Simulation summary

Compound	Space group	System	Functional	Remark	Result
FeCo3B4	#6	Co-site Ga (GaCo) (site 1 of 3), 1 out of 12	PBEsol+DMFT	-	maximum dynamically screened moment of a d shell in the paramagnetic state 0.508 μB; largest instantaneous d-electron local moment 1.774 μB
Hf2MoSi2	#127	-	PBEsol+DMFT	-	maximum dynamically screened moment of a d shell in the paramagnetic state 0.071 μB; largest instantaneous d-electron local moment 1.724 μB; quasiparticle mass enhancement 1/Z 1.055
Na3FeSiCO7	#11	-	PBEsol+DMFT	not the ground state	maximum dynamically screened moment of a d shell in the paramagnetic state 4.732 μB; largest instantaneous d-electron local moment 4.756 μB
VNbO4	C2/m	-	PBEsol+DMFT	-	maximum dynamically screened moment of a d shell in the paramagnetic state 1.919 μB; largest instantaneous d-electron local moment 2.136 μB
CuCrGeS4	#12	neutral Ge vacancy (VGe), 28 atoms/cell	PBEsol+DMFT	-	maximum dynamically screened moment of a d shell in the paramagnetic state 2.768 μB; largest instantaneous d-electron local moment 3.086 μB
Y2CuO4	Cmce	-	PBEsol+DMFT	-	maximum dynamically screened moment of a d shell in the paramagnetic state 0.745 μB; largest instantaneous d-electron local moment 0.907 μB
NbMn4P2	#136	(100) surface, film thickness 16.7 Å	PBEsol+DMFT	-	maximum dynamically screened moment of a d shell in the paramagnetic state 3.360 μB; largest instantaneous d-electron local moment 3.565 μB
chalcopyrite copper aluminium diselenide	#122	Cu-site Ni (NiCu), dopant: Ni, 25%	PBEsol+DMFT	-	maximum dynamically screened moment of a d shell in the paramagnetic state 0.954 μB; largest instantaneous d-electron local moment 1.033 μB